Calculated properties

Compound, Case, Method, Remark, "Transition-state level on the energy profile, with the gas-phase reactant as zero [eV]"
Ru(CO)5* → Ru(CO)4* + CO* on NH-precovered Ru(0001) (7.5 NH/nm²), periodic surface cell of 1.59 square nanometres, rev-vdW-DF2, this method missed its lab check on clean surfaces' barriers; the layer has a lower arrangement that the search missed; any barrier to entering the layer is left out, -4.31